Calculated properties

Within PBE, a free-standing 2D crystal of Bi2Br3I3 (uniaxial strain of +4.8% in the sheet plane, transverse to the shortest primitive vector) is found to have a resulting in-plane strain in the transverse direction of -1.808 %.